CdCl2-type CoCl2, +1.6% uniaxial strain along [11-20] by rVV10 → frequency of the lowest Γ-point optical mode (negative values denote imaginary frequencies) 149.6 cm^-1
hafnium titanium vanadium nitride HfTi3VN5 (Cm, no. 8), -1% biaxial strain in the (100) plane by DFT-r2SCAN → volume 9.7 Å³ per atom
V2STe2 (P-6m2, no. 187), +3.6% shear strain between [1-100] and [11-20] by DFT-PBEsol → mean nearest-neighbour distance 2.479 angstrom, min. S–1NN distance 2.166 angstrom, first-shell S bond distance (max.) 2.171 angstrom
titanium molybdenum nitride TiMoN2 (P63/mmc, no. 194) by DFT-PBE → crystallographic density Dx 7.188 g cm⁻³, mean nearest-neighbour distance 2.156 angstrom, lattice parameter along the a axis 2.864 angstrom, cell length c 11.18 angstrom, ⟨dNN⟩ (Ti site, 6-fold coordination) 2.147 angstrom
Pb3S2Se (Immm), -0.75% uniaxial strain along [100] by optB88-vdW (remark: without LO-TO splitting) → ω_max(Γ) 194 cm^-1
intermetallic Sr2CdInBi4 (I-4m2, no. 119) by DFT-PBE → volume 32.1 Å³ per atom
SbGaSe2Te (C2/m) by r2SCAN+D3(BJ) → lattice parameter along the a axis 19.33 angstrom, b 3.923 angstrom, cell length c 6.933 angstrom, crystallographic density Dx 6.062 g cm⁻³, mean nearest-neighbour distance 2.693 angstrom, lattice angle β of the conventional cell 96.02 deg
sodium cobalt nickel oxide Na3CoNiO4 (Cmcm, no. 63) by DFT-r2SCAN → net spin moment 0.22 μB/atom
SiPCl (P1, no. 1), -0.8% uniaxial strain along [001] by PBEsol+D3(BJ) → harmonic mean of the directional hole effective masses 0.368 m₀
chalcopyrite LiInTe2 by DFT-r2SCAN → melting point 980.4 K; vs observed: melting point 935 K (tetragonal)
Mg2SnGeO6 (R3, no. 146), on the lattice of Mg2TiGeO6 by DFT-PBE → theoretical smallest direct gap 3.491 eV
theta-Al2O3, at 2.5 GPa by optB88-vdW → average electron effective mass 0.39 m₀